DFT results

crystal & space group & system & functional & remark & result \\
\hline
4-formula-unit perovskite SrTiO$_{3}$ cell containing 1 Zn and 2 Nb in place of Ti atoms & - & most stable configuration found, fully relaxed, P1 symmetry, pseudocubic a ≤ b ≤ c & LDA & not checked against measurements; omits the quantum motion that keeps real SrTiO3 non-polar; includes local shifts around the defects & polar displacement parallel to a averaged over titanium sites 0.012 Å; site-averaged Ti polar displacement δ$_{b}$ 0.063 Å; mean polar displacement Δ_Ti along c 0.039 Å \\
Al(C$_{2}$H$_{5}$)$_{3}$(ads) + TiF$_{4}$(ads) → Al(C$_{2}$H$_{5}$)$_{3}$F(ads) + TiF$_{3}$(ads) on Al-terminated γ-TiAl(110) & - & - & RPBE//rev-vdW-DF2 & only an estimate, as no saddle converged & activation energy relative to the separately adsorbed reactants 0.71 eV \\
amorphous InGaZnO$_{4}$ cooled from the melt at 270 K/ps & - & Zn atom (bonded to 4 O at 1.90 to 2.07 Å), defect-free quenched configuration #1 & LAK on r2SCAN geometries & such values missed their lab check; a learned potential made the glass & C_Q (e²qQ/h) of ⁶⁷Zn -24.8 MHz \\
layered hexagonal ZnO doped with 25 cat% Ca, held flat & - & σ = 0, single SQS configuration, Zn$_{36}$Ca$_{12}$O$_{48}$ & HSE06 on r2SCAN+rVV10 geometries & this method missed its lab check & theoretical band gap E$_{g}$ (counting any defect levels) 3.1 eV \\
bare Ru(0001) surface & - & O atom (bonded to C, and to Ru of the surface; one of 2 alike) of intact adsorbed CO2, areal coverage of 0.99 per square nanometer & r2SCAN+rVV10 & - & O-C bond distance 1.29 Å; O(adsorbate)-Ru(surface) bond distance 2.12 Å; z coordinate relative to the highest non-hydrogen atom of the slab without adsorbate 2.0 Å \\
beta-Ga2O3 & C2/m & Pt on Ga's site, octahedral Ga site, charge +1, no free-carrier scattering, averaged over directions & PBEsol (partly with r2SCAN force constants) + T-matrix and Boltzmann transport & the same calculation in r2SCAN missed its lab check on dopants that give free carriers; the defect's scattering is probably a little low & phonon thermal conductivity at 300 K and a defect density of 1 × 10¹⁷ cm⁻³ 17.0 W/(m K); phonon thermal conductivity at 300 K and a defect density of 1 × 10¹⁸ cm⁻³ 16.9 W/(m K); lattice thermal conductivity (LTC) with 1 × 10^19 defects/cm^3 at T = 300 K 16.7 W/(m K); κ$_{ph}$ (T = 300 K, N$_{def}$ = 1 × 10²⁰ cm⁻³) 15.1 W/(m K); lattice thermal conductivity (LTC) with 1 × 10^21 defects/cm^3 at T = 300 K 9.23 W/(m K) \\
amorphous In-Ga-Zn oxide (In:Ga:Zn = 2:1:2) & - & O atom (bonded to 3 In and 1 Zn; 2.92 Å from the defect) at an O vacancy holding one H (charge -1; as H on metal; the missing O was bonded to 2 Ga and 1 Zn; nearest metals Zn at 1.7 Å, Ga at 1.8 Å, Ga at 2.6 Å, Zn at 2.9 Å and In at 3.2 Å) & LAK on r2SCAN geometries & such values missed their lab check; a learned potential made the glass; it may ionize in a larger cell; metals trap two of the electrons, and in HSE06 such forms are almost never as stable as charge +1; includes a lasting rearrangement of the glass & oxygen-17 quadrupolar coupling C_Q 4.04 MHz \\
O vacancy near the interface of m-HfO$_{2}$(001) on a-SiO$_{2}$ & - & layer: amorphous SiO$_{2}$, distance from interface 1: 4.8 Å, bonded atoms: 2 Si & r2SCAN & one site in one model; a metastable level in HSE06; the same calculation in HSE06 missed its lab check & E(+2/+1) − E$_{v}$, m-HfO$_{2}$ 0.95 eV; E(+1/0) − E$_{v}$, m-HfO$_{2}$ 0.51 eV \\
dissociative ionization of gaseous YCl by electron impact to form Y⁺ + Cl + 2 e⁻ & - & - & B2GP-PLYP-D3(BJ)//ωB97X-D3(BJ) & not checked against measurements; a ground state's spin is unsure & 0 K thermochemical threshold energy 11.42 eV \\
reaction Ta((CH3)3CN)(NH)* → Ta((CH3)3CN)N* + H* on N-terminated ε-TaN(10-11) & - & - & RPBE//rev-vdW-DF2 & this method puts whole depositions too far uphill & energy of reaction with all species adsorbed separately -0.54 eV \\
cubic NiAl & No. 221 & free-standing [111] nanowire (d = 0.65 nm), 14-atom Al$_{7}$Ni$_{7}$ repeat unit, axial transport at 300 K & RPBE on rescaled r2SCAN geometries & not checked against measurements & ballistic conductance G$_{b}$ with E$_{F}$ shifted by -0.2 eV 4.99 G₀; ballistic conductance G$_{b}$ with E$_{F}$ shifted by -0.1 eV 4.98 G₀; ballistic conductance G$_{b}$ with E$_{F}$ shifted by +0.1 eV 5.91 G₀; ballistic conductance G$_{b}$ with E$_{F}$ shifted by +0.2 eV 7.57 G₀ \\
Mo(CO)₆ on Si-terminated tetragonal MoSi₂(112) & - & - & rev-vdW-DF2 & some starts fell apart, so it may be short-lived & smallest bond length between Mo of the adsorbate and Si of the surface 2.73 Å; smallest bond length between C of the adsorbate and Si of the surface 1.85 Å; smallest bond length between O of the adsorbate and Si of the surface 1.74 Å; r$_{max}$(Mo–C), adsorbate-internal bonds 2.33 Å; r$_{max}$(C–O), adsorbate-internal bonds 1.39 Å \\
post-reaction complex of the ligand exchange NbBr$_{5}$ + Al(CH$_{3}$)$_{3}$ → Nb(CH$_{3}$)Br$_{4}$ + Al(CH$_{3}$)$_{2}$Br in the gas phase & - & spin multiplicity 1 & ωB97X-D3(BJ) & - & Al-Br bond distance (bond that forms during the reaction) 2.41 Å; Mayer bond order of the new Al–Br bond made by the reaction 0.62 \\
(100) crystal plane of beta-phase ZrF$_{4}$, as a surface & - & reaction Zr* + 4 F* + 3 SiH4(g) → Zr vacancy + ZrH3F(g) + 3 SiH3F(g) at a top Zr atom (originally bonded to 6 F), 1.54 nm² supercell & ωB97M-V//r2SCAN+rVV10 & r2SCAN+rVV10 missed its lab check on which materials etch & energy change of the overall reaction per etched atom 6.90 eV \\
reaction MoH2Cp2* → MoH2(cyclo[CCHCHCHCH])(Cp)* + H* on Mo/N-terminated β-Mo2N(001) & - & - & RPBE//rev-vdW-DF2 & this method puts whole depositions too far uphill & energy of reaction with all species adsorbed separately -0.18 eV \\
H-MoSTe/WSe$_{2}$ van der Waals bilayer with AbA CbC stacking (Janus monolayer on top, ordered Te-Mo-S upward) & - & stacking notation starts at the bottom, capitals mark anions, common in-plane lattice imposed on the layers & r2SCAN+rVV10 & not checked against measurements & relative energy with respect to AbA BaB stacking 31.88 meV per unit cell; interlayer spacing d (between the facing atomic planes) 3.632 Å; electrostatic potential step Δφ across the slab (vacuum above minus below) -1433.4 mV; interlayer shear frequency ω$_{S}$ in the rigid-layer model 8.3 cm⁻¹; layer-breathing mode (LBM) frequency for rigid layers 24.1 cm⁻¹; transferred electron density Δn (bottom layer → top layer) -3.35 ×10¹² cm⁻² \\
tetragonal SrAg$_{2}$Ge$_{2}$ & No. 139 & - & r2SCAN & not checked against measurements & Sr s contribution to the projected density of states at the Fermi level 2 %; percentage Sr p character of the projected density of states at the Fermi level 1 %; PDOS_Sr-d(E$_{F}$)/ΣPDOS(E$_{F}$) 7 %; Ag s contribution to the projected density of states at the Fermi level 4 %; percentage Ag p character of the projected density of states at the Fermi level 5 %; PDOS_Ag-d(E$_{F}$)/ΣPDOS(E$_{F}$) 11 % \\
complexation equilibrium [RhCl(H₂O)₅]²⁺ + Cl⁻ ⇌ [RhCl₂(H₂O)₄]⁺ + H₂O in water & - & - & PBE0-D3(BJ)/SMD//B3LYP-D4 with 12 explicit outer waters & the same calculation in ωB97M-V/SMD missed its lab check; the method's mean absolute error on like measurements is 2.2 log units & log K for binding at 25 °C 1.7 \\
orthorhombic Si$_{2}$N$_{2}$O & No. 36 & O monovacancy paired with C at the N position, charge state +1 & r2SCAN & such values missed their lab check & initial-state N 1s BE shift vs. pristine bulk (one atom, 3.8 Å from defect center) 1.71 eV; initial-state O 1s BE shift vs. pristine bulk (one atom, 3.9 Å from defect center) 0.23 eV; initial-state O 1s BE shift vs. pristine bulk (one atom, 4.0 Å from defect center) 0.20 eV; initial-state N 1s BE shift vs. pristine bulk (one atom, 4.0 Å from defect center) 1.59 eV; initial-state N 1s BE shift vs. pristine bulk (one atom, 4.1 Å from defect center) 1.59 eV \\
a free-standing (001) film of 6 cation layers cut from polar orthorhombic (Pca21) HfO2 & - & polar axis c, with 2 H2O taken up on each face and 1 × (H⁺ taken off on the positive face and H⁺ added on the negative face) per 26 Å² cell & HSE06 on r2SCAN+rVV10 geometries & not checked against measurements; sensitive to the arrangement of H; the k-mesh can miss a band edge & χ (bulk CBM, P⁺ surface) 0.70 eV; electron affinity from the bulk CBM at the negative polar surface -0.18 eV \\
amorphous In-Ga-Zn oxide (In:Ga:Zn = 2:1:1) & - & In atom (bonded to 5 O; 3.12 Å from the defect) at interstitial H (charge -1; as a hydroxyl; nearest metals Zn at 2.5 Å, Ga at 2.8 Å, In at 2.8 Å, In at 3.0 Å and In at 3.0 Å) & r2SCAN & such values missed their lab check, which had only other elements; a learned potential made the glass; it may ionize in a larger cell; metals trap two of the electrons, and in HSE06 such forms are almost never as stable as charge +1; the sign means little, as η is near 1 & ¹¹⁵In NMR quadrupolar coupling parameter C_Q -148 MHz; asymmetry η$_{Q}$ of the quadrupole coupling tensor 0.90 \\
native oxide of molybdenum, modeled as amorphous MoO$_{3}$ with 4.1 OH per nm² & - & reaction O-H* + HfI4 → O-HfI3* + HI, surface cell area 1.46 nm² & r2SCAN+rVV10 & not checked against measurements; a structure isn't fully relaxed; one patch of a glass that a learned potential made & ΔE, separated reactants → separated products -0.75 eV; E$_{des}$ of the gaseous product 0.46 eV \\
the reaction Ru(EtCp)2(g) + Al(C2H5)3(g) → RuAl(s) + 2 cyclo[C(CHCH3)CHCHCHCH](g) + 3/2 C2H4(g) + 3/2 C2H6(g) + H2(g) & - & - & ωB97M-V with measured sublimation enthalpies and rev-vdW-DF2's formation energy of the solid & this method missed its lab check & ΔH$_{r}$ at 298 K 1.59 eV \\
reaction CaH$_{2}$⁺(g, rearranged) → CaH⁺(g) + H(g) & - & - & ωB97M-V//ωB97X-D3(BJ) & not checked against measurements & dissociation energy at 0 K 2.11 eV \\
pristine Pt(111) & - & one impact of a neutral 6.8 eV Xe atom, incident axis tilted 45° from the surface normal, two top-layer Pt atoms 0.89 and 1.11 Å off axis, slab T = 0 K, depth from the top host atom (+ below, − above) & r2SCAN molecular dynamics & one trajectory, not a mean & kinetic energy of the substrate at t = 1.3 fs 0.00 eV; kinetic energy of the substrate at t = 24 fs 0.00 eV; kinetic energy of the substrate at t = 44.4 fs 0.00 eV; kinetic energy of the substrate at t = 64.8 fs 0.00 eV; kinetic energy of the substrate at t = 85.6 fs 0.01 eV; kinetic energy of the substrate at t = 107.9 fs 0.18 eV \\
amorphous oxide of In and Ga in the atomic ratio 3:1 & - & O atom (bonded to 4 In; 3.21 Å from the defect) at interstitial H (charge -1; as a hydroxyl; nearest metals In at 2.5 Å, In at 2.5 Å, In at 2.8 Å, In at 3.0 Å and In at 3.1 Å) & r2SCAN & such values missed their lab check; a learned potential made the glass; it may ionize in a larger cell; metals trap two of the electrons, and in HSE06 such forms are almost never as stable as charge +1; includes a lasting rearrangement of the glass & oxygen-17 quadrupolar coupling C_Q 2.32 MHz; asymmetry η$_{Q}$ of the quadrupole coupling tensor 0.81 \\
F⁻ + Cr channel in DEA to gaseous CrF & - & - & PBE0-D3(BJ)//ωB97X-D3(BJ) & not checked against measurements & 0 K thermochemical threshold energy 1.54 eV \\
an isolated pair of neutral K and Zn atoms & - & lowest electronic state found, spin-unrestricted & scalar-relativistic r2SCAN & - & twice the total spin projection (2S_z) at 3 Å 1; twice the total spin projection (2S_z) at 3.25 Å 1 \\
amorphous indium gallium zinc oxide with an atomic ratio of In:Ga:Zn = 3:1:2 & - & Zn atom (neighbours O at 2.05, 2.11, 2.18, 2.23 and 2.26 Å; H at 1.80 Å; nearest metal Zn at 2.86 Å; 1.77 Å from the defect) at an O vacancy holding one H (charge +1; as H on metal; the missing O was bonded to 2 In and 2 Zn; nearest metals Zn at 1.8 Å, In at 2.1 Å, In at 2.5 Å, Zn at 2.6 Å and In at 3.1 Å) & HSE06 ΔSCF on r2SCAN geometries & not checked against measurements; a learned potential made the glass; without the cell's charged background, about 0.2 eV higher per unit of positive charge & XPS chemical shift ΔE$_{b}$ of the Zn 2p level relative to its mean in the defect-free film 0.29 eV \\
CH$_{3}$CH(ads) → CH$_{3}$(ads) + CH(ads) on Cu(111) & - & - & harmonic transition-state theory on rev-vdW-DF2 & this method missed its lab check on barriers & log10 k$_{fwd}$ (s⁻¹) at 200 °C -1.1; log10 k$_{fwd}$ (s⁻¹) at 300 °C 1.3; log10 k$_{fwd}$ (s⁻¹) at 400 °C 3.0; common logarithm of the rate constant of the back reaction in s⁻¹ per site, at 300 °C and unit coverages 7.7 \\
the aqueous cleavage of the Si-O bond of Si(OPO(OH)2)(OSiH3)2-OSiH3 (a cluster model of SiO2) by OH⁻ & - & 3 further explicit waters, etchant at 1 mol/L, associative path & B3LYP-D4/C-PCM & this method missed its lab check & ΔG(lower → upper point) at T = 25 °C using the barrier-determining pair from ωB97M-V 58.8 kJ/mol \\
gaseous MoH2F2 & - & name: difluorodihydridomolybdenum & ωB97M-V//ωB97X-D3(BJ) & a ground state's spin is unsure & spin multiplicity of the ground state 3 \\